Simulation summary

Q: What does RPBE on rescaled PBEsol geometries give for a freestanding 0.2-nm-thick (111)-oriented thin film of cubic Co (Fm-3m, no. 225) (thickness of 1 atomic plane)?
A: The maximum magnetic moment per atomic site is 2.01 μB and the summed site magnetic moments Σm_i per 1-atom cell is 2.01 μB.